Au$_{2}$MnMg, (110)-oriented slab, with a thickness of about 9 Å; GGA-PBEsol; lattice parameter a: 4.521 angstrom; unit cell dimension b: 6.393 angstrom; average nearest-neighbor distance: 2.727 angstrom; out-of-plane distance between the outermost atoms: 6.960 angstrom
Al$_{3}$In$_{5}$As$_{4}$Sb$_{4}$ (No. 160), Se dopant on a Sb site (site 4 of 4), 1 out of 12; r²SCAN; lattice parameter a: 4.371 angstrom; cell length c: 85.72 angstrom; ⟨d$_{NN}$⟩ (dopant site, 4-fold coordination): 2.675 angstrom; ΔV$_{atom}$/V$_{atom}$: -0.148 %
Zr3Co2Au (P4/mmm); r²SCAN; lattice parameter a: 3.193 angstrom; cell length c: 10.38 angstrom; ρ: 9.230 g/cm^3; average nearest-neighbor distance: 2.811 angstrom; average distance from Au to its 12 nearest neighbors: 3.056 angstrom
BiBaK$_{2}$H (No. 10), La dopant on a Ba site, 1 out of 6; r²SCAN; lattice parameter a: 5.237 angstrom; unit cell dimension b: 5.246 angstrom; cell length c: 5.784 angstrom; ⟨d$_{NN}$⟩ (dopant site, 2-fold coordination): 2.535 angstrom; ΔV$_{atom}$/V$_{atom}$: -2.018 %
Hg2Mo2O7 (P-1), Ag substituting for Hg (site 2 of 2), 1 in 8; HSE06; lattice parameter a: 7.061 angstrom; unit cell dimension b: 7.259 angstrom; cell length c: 8.380 angstrom; average distance from the dopant site to its nearest neighbor: 2.223 angstrom; ΔV$_{atom}$/V$_{atom}$: -1.254 %
LaAuSi (P-6m2); r²SCAN; lattice parameter a: 4.337 angstrom; cell length c: 4.312 angstrom; ρ: 8.606 g/cm^3; average nearest-neighbor distance: 2.771 angstrom; smallest interatomic separation: 2.504 angstrom
rock-salt TiN (Fm-3m), Sc substituting for Ti, 6.25% Sc; r²SCAN; lattice parameter a: 4.255 angstrom; ⟨d$_{NN}$⟩ (dopant site, 6-fold coordination): 2.165 angstrom; ΔV$_{atom}$/V$_{atom}$: 1.054 %
In$_{2}$PtSc (No. 12); GGA-PBEsol; lattice parameter a: 6.333 angstrom; unit cell dimension b: 6.333 angstrom; cell length c: 8.530 angstrom
Ga2Al3P4As (Imm2); HSE06; lattice parameter a: 3.890 angstrom; unit cell dimension b: 3.890 angstrom; cell length c: 27.50 angstrom; ρ: 3.346 g/cm^3; average nearest-neighbor distance: 2.375 angstrom; smallest interatomic separation: 2.368 angstrom
Al$_{2}$Cu$_{5}$Ni (No. 70), Hg dopant on an Al site, 1 out of 8; r²SCAN; lattice parameter a: 7.189 angstrom; unit cell dimension b: 7.189 angstrom; cell length c: 14.96 angstrom; ⟨d$_{NN}$⟩ (dopant site, 12-fold coordination): 2.647 angstrom; ΔV$_{atom}$/V$_{atom}$: 1.985 %
PdRh$_{4}$V$_{5}$ (No. 123), Ni dopant on a Rh site (site 1 of 2), Ni doping level: 12.5%; r²SCAN; lattice parameter a: 2.684 angstrom; cell length c: 18.50 angstrom; ⟨d$_{NN}$⟩ (dopant site, 12-fold coordination): 2.636 angstrom; ΔV$_{atom}$/V$_{atom}$: -1.259 %
AgNCO (No. 11), Te dopant on an Ag site, 1 out of 8; r²SCAN+D3(BJ); lattice parameter a: 3.280 angstrom; unit cell dimension b: 6.189 angstrom; cell length c: 5.888 angstrom; ⟨d$_{NN}$⟩ (dopant site, 2-fold coordination): 2.280 angstrom; ΔV$_{atom}$/V$_{atom}$: 4.926 %
Tl$_{9}$GdTe$_{6}$ (No. 87), Zn dopant on a Tl site (9-fold site), 1 out of 18; GGA-PBEsol; lattice parameter a: 8.774 angstrom; cell length c: 12.99 angstrom; ⟨d$_{NN}$⟩ (dopant site, 9-fold coordination): 3.283 angstrom; ΔV$_{atom}$/V$_{atom}$: -0.461 %
AlPdMgBa (No. 160), Ga dopant on an Al site, 1 out of 8; r²SCAN; lattice parameter a: 4.519 angstrom; cell length c: 18.50 angstrom; ⟨d$_{NN}$⟩ (dopant site, 6-fold coordination): 2.702 angstrom; ΔV$_{atom}$/V$_{atom}$: -0.274 %
Co$_{3}$ZrSc$_{2}$ (No. 164), Ir dopant on a Co site (next to 4 Sc and 4 Zr), 1 out of 18; GGA-PBEsol; lattice parameter a: 4.404 angstrom; cell length c: 10.78 angstrom; ⟨d$_{NN}$⟩ (dopant site, 8-fold coordination): 2.745 angstrom; ΔV$_{atom}$/V$_{atom}$: 0.892 %
chalcopyrite CdSiAs$_{2}$, Ru dopant on a Si site, 1 out of 8; r²SCAN; lattice parameter a: 5.914 angstrom; cell length c: 10.98 angstrom; ⟨d$_{NN}$⟩ (dopant site, 4-fold coordination): 2.353 angstrom; ΔV$_{atom}$/V$_{atom}$: 0.140 %
Ba4SrInAl5 (P-6m2), K substituting for Ba (14-fold site), 1 in 12; r²SCAN; lattice parameter a: 6.089 angstrom; cell length c: 11.04 angstrom; ⟨d$_{NN}$⟩ (dopant site, 14-fold coordination): 3.631 angstrom; ΔV$_{atom}$/V$_{atom}$: 0.016 %
AlGaB$_{2}$P$_{4}$ (No. 8); r²SCAN; lattice parameter a: 11.61 angstrom; unit cell dimension b: 3.498 angstrom; cell length c: 6.250 angstrom
IrFe$_{4}$Cr (No. 216), Rh dopant on an Ir site, 1 out of 4; r²SCAN; lattice parameter a: 6.774 angstrom; ⟨d$_{NN}$⟩ (dopant site, 16-fold coordination): 2.845 angstrom; ΔV$_{atom}$/V$_{atom}$: 0.165 %
AlGeP (No. 156), In dopant on a Ge site (next to 1 Al and 3 Ge), 1 out of 8; r²SCAN; lattice parameter a: 3.924 angstrom; cell length c: 9.790 angstrom; ⟨d$_{NN}$⟩ (dopant site, 4-fold coordination): 2.577 angstrom; ΔV$_{atom}$/V$_{atom}$: 2.004 %
Gd3InO6 (R-3), Pb substituting for In (site 2 of 2), 1 in 4; GGA-PBEsol; lattice parameter a: 9.684 angstrom; cell length c: 11.11 angstrom; ⟨d$_{NN}$⟩ (dopant site, 6-fold coordination): 2.356 angstrom; ΔV$_{atom}$/V$_{atom}$: 1.457 %
InSc$_{8}$S$_{4}$ (No. 87); r²SCAN; lattice parameter a: 12.18 angstrom; cell length c: 3.625 angstrom; ρ: 3.723 g/cm^3; average nearest-neighbor distance: 2.558 angstrom; smallest interatomic separation: 2.489 angstrom
VB$_{2}$, (10-11)-oriented slab, with a thickness of about 8 Å; GGA-PBEsol; lattice parameter a: 2.981 angstrom; unit cell dimension b: 7.897 angstrom; average nearest-neighbor distance: 1.867 angstrom; out-of-plane distance between the outermost atoms: 6.430 angstrom
Hg$_{4}$Ni (No. 229); r²SCAN; lattice parameter a: 6.076 angstrom; vs observed: a = 6.016 Å (bcc)